DFT results

Compound; Symmetry; Case; Theory; Remark; Result
the aqueous oxidation of the Ge-H bond of GeH(GeH3)2-H (a cluster model of germanium) by HOCl; -; 3 further explicit waters, etchant at 1 mol/L, one-step oxidation; r2SCAN-D4/SMD//B3LYP-D4; "this method missed its lab check; the change with temperature is unreliable; B3LYP-D4 and ωB97M-V disagree, so the saddle may be misplaced; ωB97M-V's barriers for Ge and SiGe are far above those from measured etch rates"; log10 of the Eyring rate per bond in s⁻¹ (80 °C, 1 mol/L of etchant) 1.8
a free-standing (001) film of 8 cation layers cut from polar orthorhombic (Pca21) HfO2; -; polar axis c, 1×2 cell, with 1 × (O²⁻ added on the positive face and O²⁻ taken off on the negative face) per 52 Å² cell; r2SCAN+rVV10; not checked against measurements; "change from the bulk in the spacing between cation layers 1 and 2 (counted from the polarization's positive face) 1.3 %; change from the bulk in the spacing between cation layers 2 and 3 (counted from the polarization's positive face) -1.4 %; change from the bulk in the spacing between cation layers 3 and 4 (counted from the polarization's positive face) -1.1 %; change from the bulk in the spacing between cation layers 4 and 5 (counted from the polarization's positive face) -0.2 %; change from the bulk in the spacing between cation layers 5 and 6 (counted from the polarization's positive face) -0.3 %; change from the bulk in the spacing between cation layers 6 and 7 (counted from the polarization's positive face) 0.5 %"
hexagonal Pd2Ge; -; r2SCAN structure; HSE06; -; mean Fermi velocity 9.87 ×10⁵ m/s
amorphous Si3N4 with surface densities of 4.3 NH2 and 4.3 NH per nm²; -; "reaction [C5H7O2]* + Ru(tmm)(CO)3 → [C5H7O2]Ru(tmm)(CO)2* + CO (Ru(tmm)(CO)3 = tricarbonyl(trimethylenemethane)ruthenium) at a full inhibitor layer of acetylacetone (enol) (bound by Hacac + NH2* → C5H7O2* + NH3; 3.4 per nm²), 1.16 nm² cell"; HSE06-D3(BJ)//r2SCAN+rVV10; "not checked against measurements; from a constrained structure, not a true saddle; its edge-sharing tetrahedra may be unusually reactive; one patch of a glass that a learned potential made; the slab has a lower form"; "transition-state energy (relative to the separated reactants) 1.48 eV; activation barrier (from the adsorbed state) 1.98 eV"
orthorhombic HfSi(201) surface; Pnma, orthorhombic; outer planes as cut: Si/Si/HfSi/Hf at depths of 0.0/0.3/0.9/1.5 Å, axes: 6.9 × 3.8 × 5.2 Å; RPBE//rev-vdW-DF2; not checked against measurements; surface energy (at mid-range chemical potentials) 1.93 J/m²
reaction Ru(cymene)(chd)* → Ru(cymene)* + chd* on Ru(10-15); -; chd: 1,3-cyclohexadiene, cymene: p-cymene; r2SCAN+rVV10//rev-vdW-DF2; this method puts whole depositions too far uphill; reaction energy (each species adsorbed separately) -0.89 eV
the gas-phase dissociation MoO → Mo + O; -; -; CCSD(T)//ωB97X-D3(BJ); "not checked against measurements; some of this molecule's thresholds have a large triples correction"; bond dissociation energy at 0 K 5.33 eV
Cp/Al-terminated Al3Ti(110); -; 1.4 nm² cell; rev-vdW-DF2; "not checked against measurements; the surface itself rearranges"; mean formation energy per adsorbate (5.7 per nm², against CH4(g) and H2(g)) 6.11 eV
m-HfO2 (-111) slab in vacuum (P21/c, 6 cation layers); -; bare, doped with 2 In for Hf and 1 O vacancy per 44 Å² cell, dopants in the outermost cation layer; PBEsol on r2SCAN+rVV10 geometries; the same calculation in r2SCAN+rVV10 missed its lab check; segregation energy from the film's middle (negative if favorable) -0.952 eV per In
reaction hfac* + HI* → Hhfac* + I* on Rh(111); -; Hhfac: hexafluoroacetylacetone (enol), hfac: hexafluoroacetylacetonate; optB88-vdW//rev-vdW-DF2; "the same calculation in rev-vdW-DF2 missed its lab check; a lower minimum lies just before the saddle; the top lies below the separated reactants or products"; activation barrier from the separately adsorbed reactants -0.10 eV
gas-phase reaction MgCp2(SMe2) → MgCp2 + Me2S; -; -; ωB97M-V//PBE0-D3(BJ); not checked against measurements; "bond dissociation enthalpy at 298 K 16.1 kJ/mol; Gibbs energy of reaction at 298 K and 1 bar -27 kJ/mol; Gibbs energy of reaction at 500 K and 1 bar -59 kJ/mol; Gibbs energy of reaction at 700 K and 1 bar -89 kJ/mol"
free-standing wurtzite (P6_3mc) GaN(10-10) slab with 8 cation layers; -; bare; PBEsol on r2SCAN+rVV10 geometries; not checked against measurements; "surface energy (mean of both faces) 1.77 J/m²; energy relative to the bulk wurtzite (P63mc) phase 228.3 meV per cation; magnitude of the difference between its faces' vacuum levels 0.00 eV"